Task: estimate the PBE result for tetragonal strontium titanium iron oxide (Sr2TiFeO6) (P4/mmm) (remark: doubtful).
Answer: net magnetization 0.3 μ_B/atom

Q: What does PBE give for trigonal intermetallic MnFePtCo9 (P3m1) (biaxially strained by +2% in the (0001) plane)?
A: The net magnetization is 1.8 μ_B/atom.

Task: estimate the PBE+U result for V4Ni2O9F3 (Amm2).
Answer: net magnetization 0.4 μ_B/atom

Task: estimate the r2SCAN result for orthorhombic magnesium manganese aluminum oxide (Mg2MnAlO5) (Ima2).
Answer: net magnetization 0.4 μ_B/atom

Q: What does LDA give for ScVW (Imma)?
A: The net magnetization is 0.0 μ_B/atom.

Experiment gives BiFeO3 (perovskite) a saturation moment per atom of 0.01 μB (in a saturating field, 5 K, weak ferromagnetism of canted antiferromagnet, epitaxial film, SQUID magnetometry).
Q: What does r2SCAN give for rhombohedral bismuth ferrite (R3c) (at p = 10 GPa)?
A: The net magnetization is 0.0 μ_B/atom.

Q: What does PBE give for MnS2 (Fd-3m)?
A: The net magnetization is 1.0 μ_B/atom.

Task: estimate the r2SCAN result for monoclinic titanium niobium chromium nitride (Ti3Nb2Cr3N8) (Pm) (biaxially strained by +3.6% in the (010) plane).
Answer: net magnetization 0.4 μ_B/atom

Q: What does r2SCAN+rVV10 give for rhombohedral manganese hafnium oxide (MnHfO3) (R-3)?
A: The net magnetization is 0.0 μ_B/atom.

Q: What does PBE+U give for orthorhombic BFNi2O3 (Pnma)?
A: The net magnetization is 0.0 μ_B/atom.

Q: What does r2SCAN+rVV10 give for monoclinic manganese(II) bromide (MnBr2) (C2/m) (at p = 0.5 GPa)?
A: The net magnetization is 0.0 μ_B/atom.

Q: What does r2SCAN give for tetragonal sodium iridium oxide (Na4IrO4) (I4/m)?
A: The net magnetization is 0.0 μ_B/atom.

Task: estimate the PBE+U result for Ca2FeNi3O8 (Pc).
Answer: net magnetization 0.6 μ_B/atom

Task: estimate the PBE result for monoclinic intermetallic CoNi2Cu (P2/m) (uniaxially strained by -0.8% along [010]).
Answer: net magnetization 0.7 μ_B/atom

Q: What does PBE give for orthorhombic molybdenum chromium cobalt boride (MoCr2CoB3) (Cmcm)?
A: The net magnetization is 0.0 μ_B/atom.

Task: estimate the PBEsol result for cubic sodium vanadium oxide (NaV2O4) (Fd-3m).
Answer: net magnetization 0.4 μ_B/atom

Task: estimate the PBE result for rhombohedral indium gallium copper oxide (InGaCuO4) (R3m) (uniaxially strained by -1.5% along [11-20]).
Answer: net magnetization 0.1 μ_B/atom

Q: What does LDA give for rhombohedral rhenium hexachloride (ReCl6) (R-3)?
A: The net magnetization is 0.0 μ_B/atom.

Task: estimate the LDA result for trigonal copper zinc tin oxide (Cu2ZnSnO4) (P-3m1) (remark: doubtful).
Answer: net magnetization 0.1 μ_B/atom

Task: estimate the SCAN result for tetragonal intermetallic CoNiZnSn (P4mm) (biaxially strained by +2.4% in the (001) plane).
Answer: net magnetization 0.3 μ_B/atom

Q: What does LDA give for monoclinic niobium vanadium sulfide (NbV3S8) (C2/m)?
A: The net magnetization is 0.2 μ_B/atom.

Q: What does PBE give for Ru2FePb (Fm-3m)?
A: The net magnetization is 1.1 μ_B/atom.

Task: estimate the LDA (VWN) result for trigonal SeTeV (P-3m1).
Answer: net magnetization 0.3 μ_B/atom

In experiments on unstrained CrTe (P63/mmc), the saturation moment per atom is 1.25 μB (0 K).
Q: What does optB88-vdW give for NiAs-type chromium monotelluride (uniaxially strained by -1% along [11-20])?
A: The net magnetization is 2.0 μ_B/atom.

Task: estimate the PBE result for ZrV2P12 (C2/c).
Answer: net magnetization 0.0 μ_B/atom

Task: estimate the LDA result for VSnSe4 (P-3m1).
Answer: net magnetization 0.2 μ_B/atom

Task: estimate the r2SCAN result for rhombohedral cobalt aluminum vanadium oxide (Co3Al2VO8) (R-3m).
Answer: net magnetization 0.4 μ_B/atom

Task: estimate the PBE result for TiOHCl (Pmm2) (+0.8% biaxial strain in the (001) plane).
Answer: net magnetization 0.3 μ_B/atom

Task: estimate the r2SCAN+rVV10 result for orthorhombic intermetallic ScMnCo (Amm2).
Answer: net magnetization 1.0 μ_B/atom

Task: estimate the PBE+U result for V2In4O9 (Pbam).
Answer: net magnetization 0.0 μ_B/atom

Task: estimate the r2SCAN result for trigonal CGaGeV (P3m1).
Answer: net magnetization 0.3 μ_B/atom

Q: What does PBE+U give for CsKMnF4 (P4/mmm)?
A: The net magnetization is 0.0 μ_B/atom.